{"compound": "Y2TeS2", "space_group": "P-3m1", "method": "r2SCAN+rVV10", "VBM-referenced center of mass of the occupied S 3p partial DOS [eV]": -2.71}
{"compound": "ordered CuIn0.5Ga0.5S2", "space_group": "No. 121", "method": "DFT-r2SCAN", "VBM-referenced center of mass of the occupied Ga 4s partial DOS [eV]": -8.62, "Ga 4p orbital occupancy per atom": 1.7, "S 3p orbital occupancy per atom": 4.7, "VBM-referenced center of mass of the occupied S 3p partial DOS [eV]": -4.23}
{"compound": "S2Sc2Te", "space_group": "No. 71", "method": "r2SCAN+rVV10", "VBM-referenced center of mass of the occupied S 3p partial DOS [eV]": -3.07}
{"compound": "AsCaCsS4", "space_group": "No. 11", "method": "r2SCAN+rVV10", "VBM-referenced center of mass of the occupied S 3p partial DOS [eV]": -1.68}
{"compound": "Cl5Hg7InS6", "space_group": "No. 2", "method": "r2SCAN+rVV10", "VBM-referenced center of mass of the occupied S 3p partial DOS [eV]": -2.43, "Cl 3p orbital occupancy per atom": 5.6, "VBM-referenced center of mass of the occupied Cl 3p partial DOS [eV]": -2.05}
{"compound": "CuScSe2SnTe", "space_group": "No. 63", "method": "DFT-r2SCAN", "VBM-referenced center of mass of the occupied Se 4p partial DOS [eV]": -3.44}
{"compound": "CrGeS3Tl", "space_group": "No. 11", "method": "DFT-r2SCAN", "VBM-referenced center of mass of the occupied Ge 4s partial DOS [eV]": -8.09, "Ge 4p orbital occupancy per atom": 2.2, "S 3p orbital occupancy per atom": 4.6, "VBM-referenced center of mass of the occupied S 3p partial DOS [eV]": -3.66}
{"compound": "cubic In2S4Zn", "space_group": "No. 227", "method": "DFT-r2SCAN", "VBM-referenced center of mass of the occupied S 3p partial DOS [eV]": -2.09}
{"compound": "K2Tl2S3", "space_group": "C2/m", "method": "r2SCAN+rVV10", "VBM-referenced center of mass of the occupied S 3p partial DOS [eV]": -2.15}
{"compound": "AlCsHP", "space_group": "No. 186", "method": "DFT-r2SCAN", "VBM-referenced center of mass of the occupied H 1s partial DOS [eV]": -3.34}
{"compound": "CdZnSi2P4", "space_group": "I-4", "method": "DFT-r2SCAN", "VBM-referenced center of mass of the occupied P 3p partial DOS [eV]": -2.90}
{"compound": "Cu2K2S4U", "space_group": "No. 12", "method": "DFT-r2SCAN", "VBM-referenced center of mass of the occupied U 5f partial DOS [eV]": -1.00, "S 3p orbital occupancy per atom": 4.8, "VBM-referenced center of mass of the occupied S 3p partial DOS [eV]": -3.76}
{"compound": "K3SSbSe3", "space_group": "No. 161", "method": "r2SCAN+rVV10", "VBM-referenced center of mass of the occupied Se 4p partial DOS [eV]": -1.23, "S 3p orbital occupancy per atom": 4.9, "VBM-referenced center of mass of the occupied S 3p partial DOS [eV]": -1.44}
{"compound": "RbCmS2", "space_group": "No. 194", "method": "r2SCAN+rVV10", "VBM-referenced center of mass of the occupied S 3p partial DOS [eV]": -1.58}
{"compound": "Rb2S2SeZr", "space_group": "No. 63", "method": "r2SCAN+rVV10", "VBM-referenced center of mass of the occupied S 3p partial DOS [eV]": -1.99}
{"compound": "Br4CeILi", "space_group": "No. 12", "method": "r2SCAN+rVV10", "VBM-referenced center of mass of the occupied Br 4p partial DOS [eV]": -1.59}
{"compound": "Br12CdPb5", "space_group": "No. 12", "method": "r2SCAN+rVV10", "VBM-referenced center of mass of the occupied Br 4p partial DOS [eV]": -1.64}
{"compound": "AgAsIn2Se2", "space_group": "No. 119", "method": "r2SCAN+rVV10", "VBM-referenced center of mass of the occupied As 4s partial DOS [eV]": -10.85, "As 4p orbital occupancy per atom": 3.8, "VBM-referenced center of mass of the occupied As 4p partial DOS [eV]": -2.84, "Se 4p orbital occupancy per atom": 4.7, "VBM-referenced center of mass of the occupied Se 4p partial DOS [eV]": -2.91}
{"compound": "As12Os4Th", "space_group": "No. 204", "method": "DFT-r2SCAN", "VBM-referenced center of mass of the occupied As 4s partial DOS [eV]": -11.34, "As 4p orbital occupancy per atom": 3.3, "VBM-referenced center of mass of the occupied As 4p partial DOS [eV]": -3.87}
{"compound": "Sb2TeS2", "space_group": "R-3m", "method": "r2SCAN+rVV10", "VBM-referenced center of mass of the occupied Te 5p partial DOS [eV]": -2.37, "S 3p orbital occupancy per atom": 4.5, "VBM-referenced center of mass of the occupied S 3p partial DOS [eV]": -2.92}
{"compound": "ordered AuBSe0.5S1.5", "space_group": "No. 5", "method": "DFT-r2SCAN", "VBM-referenced center of mass of the occupied S 3p partial DOS [eV]": -4.55}
{"compound": "GeRb2S2Te", "space_group": "No. 12", "method": "r2SCAN+rVV10", "VBM-referenced center of mass of the occupied Te 5s partial DOS [eV]": -9.80, "Te 5p orbital occupancy per atom": 4.7, "VBM-referenced center of mass of the occupied Te 5p partial DOS [eV]": -1.03, "S 3p orbital occupancy per atom": 4.8, "VBM-referenced center of mass of the occupied S 3p partial DOS [eV]": -2.27}
{"compound": "Cr3InMg2S8", "space_group": "No. 166", "method": "DFT-r2SCAN", "VBM-referenced center of mass of the occupied S 3p partial DOS [eV]": -2.43}
{"compound": "NpHBr2", "space_group": "P63/mmc", "method": "r2SCAN+rVV10", "VBM-referenced center of mass of the occupied Br 4p partial DOS [eV]": -3.81}